DFT results

Compound	Space group	System	Method	Volume [Å³/atom]
tetragonal Na₂KCsTe₂	P4mm, No. 99	-1.2% biaxial strain in the (110) plane	PET-OMat-S (machine-learned potential)	38.4